First-principles data

orthorhombic MoWN2 (No. 26) by DFT-PBEsol => formation energy -0.51 eV per atom